Calculated properties

Within r2SCAN+D4, orthorhombic ordered Ga$_{0.625}$Al$_{0.375}$Sb (Amm2, no. 38) is found to have a computed widest DOS gap near the Fermi level E$_{F}$ of 0.913 eV and a computed HOMO-LUMO gap of 0.913 eV.
Within r2SCAN, an Al-on-Fe substitution (Al$_\text{Fe}$) in pyrite-type iron difluoride (1 in 16) is found to have a computed widest DOS gap near the Fermi level E$_{F}$ of 0.857 eV and a computed HOMO-LUMO gap of 0.000 eV.
An In-on-Ge substitution (In$_\text{Ge}$) in monoclinic Ba$_{2}$GeP$_{2}$ (P2$_{1}$/c, no. 14) (1 in 8) was studied in r2SCAN+D3(BJ) (remark: doubtful), where its computed widest DOS gap near the Fermi level E$_{F}$ equals 0.337 eV.
Within HSE06, monoclinic Cd$_{2}$MgS$_{3}$ (Cm, no. 8) is found to have a computed widest DOS gap near the Fermi level E$_{F}$ of 2.758 eV and a computed HOMO-LUMO gap of 2.758 eV.